{"compound": "Se₂₀Si₃₀Te₅₀ glass", "method": "r²SCAN with HSE06's shift", "remark": "a learned potential made the glass", "refractive index (1550 nm)": 2.760}
{"compound": "Te₇₉Ge₂₁ glass", "method": "r²SCAN with HSE06's shift", "remark": "a learned potential made the glass; this method failed a lab check: Tauc gap, between like materials", "calculated Tauc gap [eV]": 0.596}
{"compound": "amorphous Si60La30Al10 oxide", "method": "DFT-r2SCAN", "remark": "a learned potential made the glass", "ΔE_form [eV/atom]": -3.194}
{"compound": "ZrO₂-Bi₂O₃-Nb₂O₅ glass (molar ratio 66.7:23.3:10)", "method": "r²SCAN+rVV10", "remark": "a learned potential made the glass", "density [g cm⁻³]": 6.398, "Young's modulus E [GPa]": 82.0, "mean number of nearest neighbours around a cation": 5.91, "average nearest-neighbor bond length [Å]": 2.163, "per-atom formation energy [eV/atom]": -2.80}
{"compound": "amorphous Mo72B28", "method": "DFT-r2SCAN", "remark": "a learned potential made the glass", "density [g cm⁻³]": 9.061, "⟨CN⟩": 12.1, "average nearest-neighbor bond length [Å]": 2.673, "per-atom formation energy [eV/atom]": 0.0125}
{"compound": "Si₀.₉₅Mg₀.₀₅O₁.₅₂N₀.₂₉ glass", "method": "r²SCAN with HSE06's shift", "remark": "a learned potential made the glass", "calculated Tauc gap [eV]": 5.74, "refractive index (633 nm)": 1.566}
{"compound": "amorphous B36C24Si22N18 at 2.424 g/cm³", "method": "DFT-r2SCAN", "remark": "a learned potential made the glass", "static relative permittivity εr": 11.2}
{"compound": "Ga₂O₃-WO₃ glass (molar ratio 90.5:9.5)", "method": "r²SCAN+rVV10", "remark": "a learned potential made the glass", "density [g cm⁻³]": 5.364, "Young's modulus E [GPa]": 104, "mean number of nearest neighbours around a cation": 4.66, "average nearest-neighbor bond length [Å]": 1.894, "per-atom formation energy [eV/atom]": -2.01}